C9H15GdO12 (space group Cc, no. 9) by r²SCAN+rVV10 -> electron density-of-states effective mass 4.9 mₑ, effective density of states in the conduction band at room temperature 2.7e+20 cm⁻³, gap to the next-higher conduction band in the same spin channel 0.09 eV, separation between the spin-up and spin-down conduction band minima 0.00 eV, effective mass of holes 3.2 mₑ, effective hole mass for density of states calculations 6.0 mₑ
sodium yttrium uranium telluride Na2Y2UTe6 (space group C2/m, no. 12) by r²SCAN+rVV10 -> electron density-of-states effective mass 5.5 mₑ, effective density of states in the conduction band at room temperature 3.2e+20 cm⁻³, gap to the next-higher conduction band in the same spin channel 0.07 eV, effective mass of holes 2.7 mₑ, effective hole mass for density of states calculations 4.1 mₑ, NV (300 K) 2.1e+20 cm⁻³